Calculations on interstitial F at the (112)[1-10] symmetric tilt grain boundary in C11b MoSi2 (1.22 solute atoms per nm²) with r2SCAN (remark: not checked against measurements) yield a segregation energy from the same sort of site in bulk MoSi2 (negative if bound) (most stable site) of -3.24 eV.